ThAu in Cmcm, Ba substituting for Th, 1 in 12 by PBEsol → density of states within about 0.4 eV of the Fermi level 1.015 states/eV per atom
SnGe6Si in P3m1, neutral Sn vacancy, 32-atom cell by PBEsol → density of states within about 0.4 eV of the Fermi level 0.231 states/eV per atom